According to ωB97X-D3(BJ), gaseous SeMe(OSiMe3)⁺ (doublet, cation of: methyl(trimethylsiloxo)selenium) has a Hirshfeld charge on the Se atom of 0.57 e, a Hirshfeld charge on the methyl ligand of 0.20 e, a Hirshfeld charge on the trimethylsiloxo ligand of 0.23 e, a Hirshfeld spin population on the Se atom of 0.69, a Hirshfeld spin population on the methyl ligand of 0.06 and a Hirshfeld spin population on the trimethylsiloxo ligand of 0.26.